{"formula": "NbTiSi", "sg": "I4/mmm", "xc": "r2SCAN", "density of states within about 0.2 eV of the Fermi level [states/eV per atom]": 0.600}
{"formula": "Mn2FePb", "sg": "F-43m", "xc": "r²SCAN+rVV10", "remark": "not the ground state", "density of states within about 0.2 eV of the Fermi level [states/eV per atom]": 1.124, "mean Fermi velocity [10⁵ m/s]": 2.443, "spin polarisation near the Fermi level [%]": -69.18, "largest spin moment on one atom [μB]": 3.847}
{"formula": "Si4GeSn3", "sg": "P2", "xc": "LDA", "density of states within about 0.2 eV of the Fermi level [states/eV per atom]": 0.038}
{"formula": "La2SbSe", "sg": "P4/mmm", "xc": "LDA (VWN)", "density of states within about 0.2 eV of the Fermi level [states/eV per atom]": 0.480, "mean Fermi velocity [10⁵ m/s]": 5.568}
{"formula": "Pd2Ga3", "sg": "P-3m1", "xc": "HSE06", "density of states within about 0.2 eV of the Fermi level [states/eV per atom]": 0.238}
{"formula": "Si5C2Ge3", "sg": "R3m", "case": "at 6 GPa", "xc": "r²SCAN+SOC", "density of states within about 0.2 eV of the Fermi level [states/eV per atom]": 0.123}
{"formula": "MgTaCu2", "sg": "Fm-3m", "xc": "LDA", "density of states within about 0.2 eV of the Fermi level [states/eV per atom]": 0.470, "mean Fermi velocity [10⁵ m/s]": 4.960, "shear modulus (Hill average) [GPa]": 68.23, "Young's modulus (Hill average) [GPa]": 179.0, "elastic constant C11 [GPa]": 209.7, "elastic constant C12 [GPa]": 133.2}
{"formula": "Zr2AuB2", "sg": "Cmmm", "case": "on the lattice of Ti2AuB2", "xc": "LDA", "density of states within about 0.2 eV of the Fermi level [states/eV per atom]": 0.356}